Computed values

At the r2SCAN level, GaAl3As3Sb (P3m1, no. 156) shows a formation energy of -0.5 eV per atom.